Computed values

Q: What does r²SCAN give for KAg₃Cd₂ in Cmcm?
A: The incompressibility is 39 GPa.